amorphous HfO2 on amorphous InGaZnO4, O atom (bonded to 1 H at 0.97 Å and 2 In at 2.11 to 2.14 Å; bonded to the added H; 5.0 Å into the amorphous InGaZnO4 from the interface) at interstitial H (charge +1; 5.8 Å into the amorphous InGaZnO4 from the interface) in a stack by r2SCAN ΔSCF on HSE06 geometries (remark: atoms' shifts narrowly missed their lab check; one small model of the interface; includes a wider rearrangement of the stack) → defect-induced shift in the O 1s binding energy of the same atom 1.89 eV
amorphous InGaZnO_x (In/Ga/Zn molar ratio 1/3/2), O atom (of a hydroxyl; neighbours Zn at 2.08 Å (which has 5 O), In at 2.27 Å (6 O), In at 2.32 Å (6 O); H at 0.971 Å; 0.97 Å from the defect) at interstitial H (charge +1; as a hydroxyl; nearest metals Zn at 2.4 Å, In at 2.5 Å, In at 2.8 Å, Ga at 2.9 Å and Zn at 2.9 Å) by LAK ΔSCF on r2SCAN geometries (remark: a learned potential made the glass; without the cell's charged background, about 0.2 eV higher per unit of positive charge) → O 1s chemical shift in binding energy, referenced to the average of all O sites in the defect-free film 1.76 eV
amorphous InGaZnO_x (In/Ga/Zn molar ratio 1/4/1), O atom (of a hydroxyl; neighbours Ga at 1.86 Å (which has 4 O), Zn at 2.02 Å (5 O); H at 0.969 Å; 0.97 Å from the defect) at interstitial H (charge +1; as a hydroxyl; nearest metals Ga at 2.3 Å, Zn at 2.5 Å, Ga at 2.5 Å, Ga at 2.5 Å and Zn at 2.8 Å) by HSE06 ΔSCF on r2SCAN geometries (remark: a learned potential made the glass; without the cell's charged background, about 0.2 eV higher per unit of positive charge) → O 1s chemical shift in binding energy, referenced to the average of all O sites in the defect-free film 1.41 eV
2×1-reconstructed Si(100) slab with both atoms of every dimer singly H-terminated, O atom (in C10H14IrO4; bonded to C and Ir; one of 4 alike) of the adsorbed product of the step Si-H* + Ir(acac)3 → Si-Ir(acac)2* + Hacac, surface concentration Γ = 0.85 nm⁻² by r2SCAN ΔSCF on r2SCAN+rVV10 geometries (remark: not checked against measurements; the product may have lower forms; less sure, as electrons probably drifted into a level that the hole pulls down) → core-level O 1s binding-energy shift (relative to O bonded to C and Ir in gaseous Ir(acac)3) -0.10 eV, final-state (screening) part of the O 1s shift (relative to O bonded to C and Ir in gaseous Ir(acac)3) -1.23 eV
amorphous InGaZnO_x (In/Ga/Zn molar ratio 2/1/1), O atom (of those within 4 Å) whose 1s level changes most at interstitial H (charge -1) by HSE06 ΔSCF on r2SCAN geometries (remark: not checked against measurements; a learned potential made the glass; without the cell's charged background, about 0.2 eV higher per unit of positive charge; some sites include a lasting rearrangement of the glass; most sites probably have a lower form) → O 1s core-level shift (CLS) averaged over 27 sites and referenced to the mean O binding energy in the defect-free film -0.38 eV, lowest O 1s core-level shift among 27 sites, relative to the mean O 1s binding energy of the defect-free film -0.97 eV, Eb(O 1s, highest of 27 sites) − Eb(O 1s, defect-free film mean) 0.54 eV, O 1s XPS binding-energy shift from the element's average in the defect-free film (mean over the 3 sites with a bonding environment of 2 In, 1 Ga and 1 Zn) 0.08 eV, relative O 1s binding energy (O mean in the defect-free film set to zero), mean across the 5 sites with 2 In + 1 Zn coordination -0.70 eV, relative O 1s binding energy (O mean in the defect-free film set to zero), mean across the 3 sites with 2 In + 2 Zn coordination -0.73 eV
amorphous InGaZnO_x (In/Ga/Zn molar ratio 1/1/4), O atom (of a hydroxyl; neighbours Zn at 2.01 Å (which has 4 O), Zn at 2.09 Å (5 O), In at 2.21 Å (6 O); H at 0.974 Å; 0.97 Å from the defect) at interstitial H (charge +1; as a hydroxyl; nearest metals Zn at 2.3 Å, Zn at 2.5 Å, Zn at 2.5 Å, In at 2.6 Å and Ga at 2.7 Å) by HSE06 ΔSCF on r2SCAN geometries (remark: a learned potential made the glass; without the cell's charged background, about 0.2 eV higher per unit of positive charge) → O 1s chemical shift in binding energy, referenced to the average of all O sites in the defect-free film 1.91 eV
amorphous In-Ga-Zn oxide (In:Ga:Zn = 5:1:3), O atom (neighbours Zn at 1.98 Å (which has 6 O), In at 2.07 Å (6 O), In at 2.11 Å (6 O)), defect-free, quenched sample 1 by r2SCAN ΔSCF (remark: not checked against measurements; a learned potential made the glass) → O 1s chemical shift in binding energy, referenced to the average of all O sites in the defect-free film -0.88 eV
hydroxylated monoclinic HfO2(-111), with 2.3 terminal OH and 2.3 bridging OH per nm², O atom (in C8H21HfN2O; bonded to H and Hf, and to Hf of the surface; donating an H bond to O) of the adsorbed product of the step O-Hf(NEt2)3* + H2O → O-Hf(NEt2)2(OH)* + HNEt2 (earlier: Hf(NEt2)4 binds at O-H and loses NEt2 as HNEt2), coverage 0.76 per nm² by r2SCAN ΔSCF on r2SCAN+rVV10 geometries (remark: not checked against measurements; the product may have lower forms) → O 1s core-level shift with respect to O bound to 2 H atoms in gaseous H2O -3.20 eV, initial-state part of BE(O 1s) − BE(1s of O bonded to 2 H in H2O gas) 0.15 eV, final-state effect on the O 1s core-electron binding energy shift from O bonded to 2 H in gaseous H2O -3.35 eV
a-Al2O3 on a-InGaZn4O7, O atom (bonded to 1 Sn at 1.97 Å, 1 In at 2.15 Å and 2 Zn at 2.15 to 2.25 Å; bonded to the added Sn; 3.6 Å into the amorphous InGaZn4O7 from the interface) at Sn on Zn's site with added H (charge +3; 3.3 Å into the amorphous InGaZn4O7 from the interface) in a stack by HSE06 ΔSCF (remark: atoms' shifts narrowly missed their lab check; one small model of the interface) → ΔEB(O 1s) referenced to the average line position inside the a-InGaZn4O7 layer without the defect 1.40 eV
HfZrO4 (HZO) [Pc], zirconium vacancy defect, polar orthorhombic phase, Hf and Zr in alternate (001) planes, charge -4, atom: O with 1 Hf at 1.97 Å and 1 Zr at 1.98 Å, 2.2 Å from the defect by HSE06 ΔSCF on r2SCAN geometries (remark: such values missed their lab check) → O 1s core-level shift relative to the same site in the perfect crystal -1.50 eV, O 1s core-level shift with respect to the site-averaged pristine bulk value -1.73 eV
pristine Cu(111), O atom (bonded to 3 Cu of the surface) of reacted N2O (split into N2 (on Cu) and O (on Cu)), surface concentration Γ = 1.14 nm⁻² by r2SCAN ΔSCF on r2SCAN+rVV10 geometries (remark: not checked against measurements; other products may be lower) → BE(O 1s) + Φ(adsorbate-free surface) − BE(O 1s, O bonded to N in N2O gas) -8.24 eV, initial-state term of ΔEB(O 1s) relative to O attached to N in N2O gas, after adding the work function Φ of the adsorbate-free surface -2.61 eV, screening term in ΔEB(O 1s) relative to N-bound O in N2O(g), with the adsorbate-free work function φ added to the Fermi-referenced EB -5.63 eV
amorphous In-Ga-Zn oxide (In:Ga:Zn = 10:1:1), O atom (of a hydroxyl; neighbours In at 2.24 Å (which has 6 O), In at 2.40 Å (6 O), In at 2.44 Å (6 O); H at 0.967 Å; 0.97 Å from the defect) at an O vacancy holding two H (charge +2; as one H on metal and a hydroxyl; the missing O was bonded to 4 In; nearest metals In at 2.1 Å, In at 2.2 Å, In at 2.3 Å, In at 2.3 Å and In at 3.4 Å) by LAK ΔSCF on r2SCAN geometries (remark: a learned potential made the glass; without the cell's charged background, about 0.2 eV higher per unit of positive charge) → O 1s chemical shift in binding energy, referenced to the average of all O sites in the defect-free film 1.86 eV